In<sub>3</sub>Ga<sub>2</sub>P<sub>2</sub>Bi<sub>3</sub> [R3m] by hybrid DFT (HSE06) → DOS within ~0.2 eV of E<sub>F</sub> 0.099 states/eV per atom
SrHg<sub>2</sub>Sn<sub>2</sub> [P2<sub>1</sub>/m] by DFT-PBEsol → DOS within ~0.2 eV of E<sub>F</sub> 0.245 states/eV per atom